Simulation summary

Crystal & Space group & System & Theory & Result \\
\hline
Al2Ca3Se6 & #146 & - & DFT-PBEsol & Voigt–Reuss–Hill shear modulus 10.85 GPa; Young's modulus (Voigt–Reuss–Hill average) 28.20 GPa; elastic stiffness c11 34.56 GPa; elastic stiffness c12 17.35 GPa; elastic stiffness c13 14.13 GPa \\
Co6TiZr2Sc3 & #65 & +1.2% (001) biaxial strain & PET-OMat-S (machine-learned potential) & energy relative to the unstrained structure 2.872 meV atom⁻¹; mean biaxial stress (tension positive) 2.482 GPa \\